Computed values

At the HISS level, missing O atom with N added, near the boundary of amorphous HfO2 on amorphous InGa3Zn2O8 (5.8 angstroms inside the HfO2 (amorphous) from interface 1) (remark: one site in one model; shallow levels aren't counted; the defect moves or rebonds away from this site; includes a wider rearrangement of the stack; a more oxidized form may be more stable) shows a stable charge with the Fermi level at the VBM of amorphous InGa3Zn2O8 of 5 e.
According to HSE06, N on O's site near the interface of amorphous Al2O3 on amorphous InGa3Zn2O8 (2.5 Å into the amorphous InGa3Zn2O8 from interface 1, at a site bonded to 2 Ga + 2 Zn) (remark: one site in one model; shallow levels aren't counted; includes a wider rearrangement of the stack; a more oxidized form may be more stable) has a stable charge with the Fermi level at the VBM of amorphous InGa3Zn2O8 of 5 e and a stable charge with the Fermi level at the CBM of amorphous InGa3Zn2O8 of -1 e.